Simulation summary

* LiAgGaAlO₄ (space group Pc): r2SCAN+rVV10, averaged at 300 K direction-averaged hole mass 1.86 m_0
* Ac2Sn2O7 (space group Fd-3m): r2SCAN, without spin-orbit coupling, averaged at 300 K, over all directions direction-averaged hole mass 2.18 m_0
* Mg₂GeS₄ (space group Fd-3m): r2SCAN+rVV10, averaged at 300 K direction-averaged hole mass 0.98 m_0
* ordered MgSe₀.₇₅S₀.₂₅ (space group R3m): r2SCAN+rVV10, without spin-orbit coupling, averaged at 300 K, over all directions direction-averaged hole mass 1.39 m_0
* lithium metagallate (LiGaO₂) (space group Cm): r2SCAN, without spin-orbit coupling, averaged at 300 K, over all directions direction-averaged hole mass 2.49 m_0
* Ge2SeS (space group Pmc21): r2SCAN, averaged at 300 K, over all directions direction-averaged hole mass 0.63 m_0
* Sr₃AgHBrF₃ (space group Imm2): r2SCAN, without spin-orbit coupling, averaged at 300 K, over all directions direction-averaged hole mass 0.91 m_0
* HgZn₂SbI₃ (space group Pmm2): r2SCAN+rVV10, without spin-orbit coupling, averaged at 300 K direction-averaged hole mass 0.37 m_0
* Ca₃PbS₄ (space group I4/mmm): r2SCAN+rVV10, averaged at 300 K direction-averaged hole mass 0.22 m_0
* Ba₃Sn₂O₅S₂ (space group I2₁3): r2SCAN+rVV10, averaged at 300 K direction-averaged hole mass 3.33 m_0
* bismuth(III) fluoride (BiF₃) (space group R-3c): r2SCAN, averaged at 300 K, over all directions direction-averaged hole mass 0.31 m_0
* Tl₂Pd₃PtSe₆ (space group R-3m): r2SCAN, without spin-orbit coupling, averaged at 300 K, over all directions direction-averaged hole mass 0.96 m_0